Calculated properties

## Ti2WAl in Fm-3m
r²SCAN results
imaginary part of the interband dielectric function at 3 eV: 16
imaginary part of the interband dielectric function at 5 eV: 10

## Sr2CuO2Se in P4/mmm
r²SCAN results
nearest-neighbour Cu–O distance: 1.96 angstrom
nearest-neighbour Sr–O distance: 2.58 angstrom
nearest-neighbour Sr–Se distance: 3.30 angstrom